Calculated properties

rock-salt ZrN by LAK (remark: not checked against measurements) => Fermi surface area (both spin channels included) 45.7 Å⁻², Fermi velocity averaged over the Fermi surface 10.8 ×10⁵ m/s, electronic density of states at the Fermi energy, N(EF) 0.324 states/(eV atom)
MgCu4In (F-43m) by TASK (remark: not checked against measurements) => Fermi surface area (both spin channels included) 34.7 Å⁻², Fermi velocity averaged over the Fermi surface 8.59 ×10⁵ m/s, electronic density of states at the Fermi energy, N(EF) 0.414 states/(eV atom)
MnP-type PtSi by r²SCAN + SOC (remark: not checked against measurements; the lattice has imaginary phonons at 295 K in one or more functionals) => Fermi surface area (both spin channels included) 17.6 Å⁻², Fermi velocity averaged over the Fermi surface 7.75 ×10⁵ m/s, electronic density of states at the Fermi energy, N(EF) 0.230 states/(eV atom)
MAX-phase V2GaC by TASK (remark: not checked against measurements) => Fermi surface area (both spin channels included) 26.0 Å⁻², Fermi velocity averaged over the Fermi surface 4.03 ×10⁵ m/s, electronic density of states at the Fermi energy, N(EF) 0.560 states/(eV atom)
Pt2CuIn (P4/mmm) by TASK (remark: not checked against measurements) => Fermi surface area (both spin channels included) 20.8 Å⁻², Fermi velocity averaged over the Fermi surface 9.03 ×10⁵ m/s, electronic density of states at the Fermi energy, N(EF) 0.247 states/(eV atom)
LuPdAl (P-62m) by TASK (remark: not checked against measurements; the lattice has imaginary phonons at 295 K in one or more functionals) => Fermi surface area (both spin channels included) 25.7 Å⁻², Fermi velocity averaged over the Fermi surface 6.36 ×10⁵ m/s, electronic density of states at the Fermi energy, N(EF) 0.522 states/(eV atom)
Hf2Si (I4/mcm) by DFT-r2SCAN (remark: not checked against measurements) => Fermi surface area (both spin channels included) 15.0 Å⁻², Fermi velocity averaged over the Fermi surface 5.38 ×10⁵ m/s, electronic density of states at the Fermi energy, N(EF) 0.393 states/(eV atom)
Mg2Cu3Si (P63/mmc) by DFT-PBEsol (remark: not checked against measurements) => Fermi surface area (both spin channels included) 21.1 Å⁻², Fermi velocity averaged over the Fermi surface 8.51 ×10⁵ m/s, electronic density of states at the Fermi energy, N(EF) 0.221 states/(eV atom)